crystal  space group  system  expt.  theory  remark  result
YFO (YFeO$_3$)  R3c  -  YFeO3 (perovskite, Pnma): density = 5.667 g/cm³ (from unit-cell volume)  r2SCAN  -  crystal density 5.51 g/cm³; cohesive energy per atom 6.23 eV per atom
FeNiPt$_2$  P4/mmm  -  -  PBE  -  anisotropy field B$_a$ from DFT-PBE 6.8 T; magnetic hardness parameter κ (PBE) 1.81; upper bound on the energy product (PBE) 211 kJ/m³; magnetization μ_0M (PBE) 1.03 T
LiZrCu2P2  P-3m1  no spin  -  r2SCAN  -  shear modulus 41 GPa; modulus of elasticity in tension 104 GPa
Y$_2$SnSe$_5$  I4/mmm  -  -  r²SCAN+rVV10  -  formation energy per atom -1.41 eV per atom
Cs$_3$NaPb$_8$O$_{18}$  R$\bar{3}$m  -  -  r²SCAN+rVV10  -  bulk modulus B 43 GPa
KMgFe$_4$As$_4$  P4/mmm  double counting: fixed, kelvin: 600  -  PBEsol+DMFT at 600 K with a fixed double counting, paramagnetic  -  band gap of the paramagnetic state from DMFT 0.0 eV; DMFT mass enhancement 2.4; Sommerfeld coefficient γ per formula unit from DMFT 54.1 mJ/(mol K²); DMFT long-time local moment along one axis in the paramagnetic state, maximum over sites 1.0 Bohr magnetons; largest equal-time local moment along one axis in DMFT 2.04 Bohr magnetons
YCoSn  Pnma  -  -  PBE  -  crystal density 7.20 g/cm³; E$_{compound}$ − E$_{competing}$ phases 14 meV per atom; cohesive energy per atom 4.62 eV per atom; Fermi-level density of states 0.77 per eV per atom
Ti$_{16}$Ge$_7$C$_6$  P3m1  -  -  r2SCAN  the magnetic order is undecided  magnetic moment per atom 0.00 μ_B/atom